First-principles data

Ir₂MgAl in P4/mmm, tetragonal by PBEsol+SOC => DOS near EF (about ±0.2 eV) 0.407 states/eV per atom
V₄AuCuC₂ in P6̄m2, hexagonal by r²SCAN => DOS near EF (about ±0.2 eV) 0.679 states/eV per atom
VRh₂Pt in P4/mmm, tetragonal by r²SCAN (remark: doubtful: the average over energy may be far from the value at the Fermi level itself, and can even change the other way) => DOS near EF (about ±0.2 eV) 0.896 states/eV per atom
LuCu4In in F-43m by TASK => DOS near EF (about ±0.2 eV) 0.085 states/eV per atom
Cu2ZnAsS4 in I-42m by WC => DOS near EF (about ±0.2 eV) 0.386 states/eV per atom
AuCuGaAl in Cmme, orthorhombic, with the lattice vectors of IrCuGaAl by HSE12s+SOC => DOS near EF (about ±0.2 eV) 0.287 states/eV per atom
TaW₂Ti in C2/m, monoclinic by GGA-PBEsol => DOS near EF (about ±0.2 eV) 1.115 states/eV per atom, ⟨vF⟩ 4.531 10⁵ m/s, GH 73.88 GPa, aggregate Young's modulus Y (VRH) 200.7 GPa, direction-averaged ωp 7.117 eV, direction-averaged ρλ 5.586 10⁻¹⁶ Ω m²
WV₂ in Fd3̄m, cubic by r²SCAN+rVV10 => DOS near EF (about ±0.2 eV) 0.505 states/eV per atom